Simulation summary

Q: What does HSE06 give for the (112̄0) surface plane of Cd₂Zn₂Se₃Te (space group R3m, #160) (10.5 Å thick layer)?
A: The surface energy σ is 0.28 J m⁻².

Q: What does WC give for the (100) surface of MgPbSe2 (space group C2/m) (4.0 Å film) (remark: doubtful: it includes the strain energy of another functional's geometry)?
A: The surface energy σ is 0.44 J m⁻².